Computed values

| formula | space group | case | theory | result | experiment |
|---|---|---|---|---|---|
| In2Ga2N3As | Pmm2 | +2.4% biaxial strain in the (010) plane | GGA-PBEsol | theoretical electronic band gap 0.00 eV | - |
| La4AlGa3 | Cm | - | GGA-PBEsol | cell volume per atom 26.9 Å³ per atom | - |
| CaMg5As4 | P-3m1 | -3% biaxial strain in the (10-10) plane | HSE12 | theoretical electronic band gap 1.63 eV | - |
| InGa4P5 | R3m | - | GFN1-xTB (tight binding) | cell volume per atom 23.0 Å³ per atom | - |
| Sb2O5 | Fdd2 | -1% biaxial strain in the (001) plane | r²SCAN | theoretical electronic band gap 1.84 eV | Sb2O5 (phase not stated): band gap = 3.0 eV (anodic passive film on the metal) |
| ZnCd4Se5 | R3m | - | PET-MAD-S 1.6 (machine-learned potential) | lowest optical phonon frequency at Γ (imaginary shown as negative) 25.01 cm⁻¹; orientation-averaged phonon thermal conductivity at room temperature 4.809 W/(m·K); κL perpendicular to c at room temperature 4.808 W/(m·K); lattice thermal conductivity (κxx + κyy + κzz)/3 at room temperature with one isotope per element 4.902 W/(m·K) | - |
| YNiHgSi2 | I-4m2 | - | HISS | lowest optical phonon frequency at Γ (imaginary shown as negative) 83.18 cm⁻¹ | - |
| Rb2NbSeBr3F2 | Fmm2 | - | LDA | formation energy from the elements -2.04 eV atom⁻¹ | - |